DFT results

## product adduct in the gas-phase ligand-exchange reaction of SnH(CH₃)₃ with AlH₃ to give SnH₂(CH₃)₂ and AlH₂(CH₃), spin singlet
ωB97X-D3(BJ) results
tin–carbon distance for the bond that the reaction cleaves: 4.33 Å
Mayer bond order (MBO) of the Sn–C bond cleaved during the reaction: 0.00
aluminum–hydrogen distance for the bond that the reaction cleaves: 1.87 Å
Mayer bond order (MBO) of the Al–H bond cleaved during the reaction: 0.29
Sn–H distance (bond formed in the reaction): 1.77 Å
Mayer bond index of the Sn-H bond that the reaction creates: 0.65

## the gas-phase protolysis Sn(CH3)3(NH2) + NH3 → Sn(CH3)2(NH2)2 + CH4
ωB97X-D3(BJ) results
length of the reacting Sn–C bond in the first reactant: 2.13 Å
Mayer bond order of the reacting Sn-C bond in the first reactant: 1.04
q_Hirshfeld(Sn) in the first reactant: 0.56 e
H–N bond length (reacting bond, second reactant): 1.01 Å
MBO of the reacting H–N bond in reactant 2: 1.00